{"formula": "cubic Ga8As7N", "sg": "F-43m, #216", "xc": "r²SCAN+rVV10", "incompressibility [GPa]": 80}
{"formula": "rhombohedral InSb3O6", "sg": "R-3, #148", "xc": "r²SCAN+rVV10", "ρ [g cm⁻³]": 5.91, "energy above the convex hull of competing phases [meV atom⁻¹]": 161, "cohesive energy [eV/atom]": 4.22}
{"formula": "triclinic Zr2MoO6", "sg": "P-1, #2", "xc": "a search for hops corrected in HSE06 (with a learned potential, which alone relaxed some or all structures)", "HSE06 migration barrier of interstitial Cu along the lowest-energy path [eV]": 0.534}
{"formula": "Sr4TiN4", "sg": "P-1", "case": "(101) surface", "xc": "r2SCAN", "surface energy per unit area [J/m2]": 0.9}
{"formula": "Mn3Pt7", "sg": "C2/m", "case": "(100) surface", "xc": "r2SCAN", "surface energy per unit area [J/m2]": 1.8}
{"formula": "MgCd3O4", "sg": "P-43m", "xc": "r2SCAN", "mean atomic volume [Å³/atom]": 15}
{"formula": "rhombohedral sodium gadolinium sulfide (NaGdS2)", "sg": "R-3m, #166", "xc": "PBEsol, at the ground state's structure", "estimated E_C − E_5d(Ce³⁺) [eV]": 0.14}
{"formula": "monoclinic MnFeSi2", "sg": "P21, #4", "xc": "r2SCAN", "surface energy γ of the lowest-energy face in its most stable termination [J/m2]": 1.85, "work function Φ for the most stable facet and termination [eV]": 4.44}
{"formula": "MnP-type PdGe", "sg": "Pnma", "case": "(011) surface", "xc": "r2SCAN", "adsorption energy of the undissociated H2S molecule with the r²SCAN meta-GGA [eV]": -0.28}
{"formula": "trigonal ordered Mg0.5Zn0.5O", "sg": "P3m1, #156", "xc": "DD-RSH-CAM with spin-orbit coupling", "computed E_g [eV]": 5.4, "experiment": "Mg0.5Zn0.5O (alloy): band gap 4.5 eV (film, metastable solid solution)"}
{"formula": "orthorhombic Y2IrO6", "sg": "P212121, #19", "xc": "a learned potential, on slabs that it relaxed and DFT didn't", "area-weighted surface energy of the Wulff shape (MLIP-relaxed slabs, no DFT relaxation) [J/m2]": 1.181, "Wulff area fraction of the main facet family from slabs relaxed with a machine-learning potential but not with DFT [%]": 35, "flatness of the equilibrium crystal shape from slabs relaxed with a machine-learning potential rather than DFT": 1.03, "elongation of the equilibrium crystal shape from slabs relaxed with a machine-learned potential rather than DFT": 1.12, "ECS sphericity from MLFF-relaxed slabs without DFT relaxation": 0.93}
{"formula": "Mg16RhSn15O48", "sg": "R3", "xc": "r²SCANh", "remark": "the magnetic order is undecided", "maximum magnetic moment on an individual atom [Bohr magnetons]": 0.60, "volume magnetization μ_0M [T]": 0.01}
{"formula": "hexagonal U2Al", "sg": "P6/mmm, #191", "case": "(10-11) slab", "xc": "r2SCAN", "work function Φ [eV]": 3.4}
{"formula": "TbZn2Ga2", "sg": "I4/mmm", "xc": "r2SCAN", "formation enthalpy [eV/atom]": -0.5}
{"formula": "tetragonal ordered ZnTe0.25Se0.5S0.25", "sg": "I-42m, #121", "xc": "HSE06", "computed E_g [eV]": 2.3}
{"formula": "Zr5Si3N", "sg": "P63/mcm", "case": "(11-22) surface", "xc": "r2SCAN", "surface energy per unit area [J/m2]": 1.9}
{"formula": "orthorhombic CaNiAl4", "sg": "Cmcm, #63", "xc": "r2SCAN", "ρ [g cm⁻³]": 3.28, "energy above the convex hull of competing phases [meV atom⁻¹]": 25, "cohesive energy [eV/atom]": 3.95, "DOS at the Fermi level [per eV per atom]": 0.30}
{"formula": "Ca16MnSi7O32", "sg": "P1", "xc": "r2SCAN", "ρ [g cm⁻³]": 3.37, "energy above the convex hull of competing phases [meV atom⁻¹]": 37, "cohesive energy [eV/atom]": 6.09}
{"formula": "cubic Mg6GeO8", "sg": "Fm-3m, #225", "xc": "r²SCAN+rVV10", "mean atomic volume [Å³/atom]": 10}
{"formula": "hexagonal FeInO3", "case": "start: r²SCAN", "xc": "spin-polarised G₀W₀@r²SCAN (with r²SCAN+U's spin-orbit coupling added)", "fundamental gap from one-shot GW on top of r2SCAN with SOC included [eV]": 2.38, "CBM spin splitting (G0W0+SOC, r²SCAN starting point) [eV]": 0.00, "r2SCAN+G0W0+SOC separation between the conduction band edge and the lowest unoccupied d state [eV]": 0.00}
{"formula": "orthorhombic Cu2CdSnTe2S2", "sg": "Fmm2, #42", "case": "(010) slab", "xc": "r2SCAN", "remark": "on the CdSnS2 side of (010), nearest to S and Sn", "H2 dissociation barrier starting from the gas-phase molecule at the r2SCAN level [eV]": 0.93, "transition-state (TS) energy for H2 splitting at the r2SCAN level [eV]": 0.93}
{"formula": "NaPt3B", "sg": "P6/mmm", "case": "(10-12) surface", "xc": "PBEsol", "work function Φ [eV]": 4.4}
{"formula": "tetragonal Ta3Te2", "sg": "I4/mmm, #139", "xc": "vdW-DF3-opt2", "formation enthalpy [eV/atom]": -0.2}
{"formula": "triclinic ordered Ag2AlBSe0.125S3.875", "sg": "P1, #1", "xc": "B3LYP", "formation enthalpy [eV/atom]": -0.7}
{"formula": "monoclinic Sc5N4", "sg": "C2/m, #12", "xc": "r2SCAN", "mean atomic volume [Å³/atom]": 13}
{"formula": "rhombohedral BiSbTe3", "sg": "R3m, #160", "xc": "HSE06+D3", "computed minimum direct energy gap [eV]": 0.42, "bandgap calculated with spin–orbit coupling (SOC) [eV]": 0.00, "ρ [g cm⁻³]": 7.55, "energy above the convex hull of competing phases [meV atom⁻¹]": 2}
{"formula": "triclinic Li8AgTa7O24", "sg": "P1, #1", "xc": "r2SCAN", "ρ [g cm⁻³]": 7.18, "energy above the convex hull of competing phases [meV atom⁻¹]": 163, "cohesive energy [eV/atom]": 5.99}
{"formula": "tetragonal Li2SrSnTe4", "sg": "I-42m, #121", "case": "(110) slab", "xc": "r²SCAN+rVV10", "surface energy per unit area [J/m2]": 0.4}
{"formula": "rhombohedral Bi3SbTe6", "sg": "R3m, #160", "xc": "r2SCAN", "incompressibility [GPa]": 21}
{"formula": "orthorhombic Ca2IrO5", "sg": "Pnma, #62", "xc": "r²SCAN+rVV10", "incompressibility [GPa]": 98}
{"formula": "orthorhombic Sc3Ir2Cu", "sg": "Cmmm, #65", "xc": "r2SCAN", "shear modulus G [GPa]": 61, "E-modulus [GPa]": 160}
{"formula": "cubic CdUF6", "sg": "Fm-3m, #225", "xc": "HSE06", "computed minimum direct energy gap [eV]": 3.54, "bandgap calculated with spin–orbit coupling (SOC) [eV]": 3.34}